Nb2NiAl3 [R-3m, no. 166] by HSE06 → DOS within ~0.2 eV of EF 0.415 states/eV per atom, Voigt–Reuss–Hill shear modulus 119.8 GPa, Young's modulus (Voigt–Reuss–Hill average) 291.2 GPa, elastic constant C11 324.1 GPa, elastic constant C12 73.33 GPa, elastic constant C13 100.5 GPa